SnGe4STe4 (space group Cm, No. 8) / DFT-LDA (remark: doubtful: the k-points may have missed a band edge, or a crossing of bands) / theoretical largest spacing between adjacent energy levels near the Fermi level: 0.694 eV / theoretical gap between the highest occupied and lowest unoccupied levels: 0.694 eV
wurtzite AlP (space group P63mc, No. 186), substitutional antimony on the phosphorus site, sublattice concentration 1/18 / r2SCAN meta-GGA / theoretical largest spacing between adjacent energy levels near the Fermi level: 2.090 eV / theoretical gap between the highest occupied and lowest unoccupied levels: 2.090 eV; vs expt.: undoped AlP (zincblende, F-43m): band gap = 2.45 eV (298 K, indirect)
TeSe5 (space group P1, No. 1), neutral missing tellurium atom, calculated in a cell of 30 atoms / RPBE / theoretical largest spacing between adjacent energy levels near the Fermi level: 0.481 eV / theoretical gap between the highest occupied and lowest unoccupied levels: 0.083 eV
CdZn5O6 (cadmium zinc oxide) (space group P3m1, No. 156) / PBE+U+D3(BJ) / theoretical largest spacing between adjacent energy levels near the Fermi level: 0.304 eV / theoretical gap between the highest occupied and lowest unoccupied levels: 0.304 eV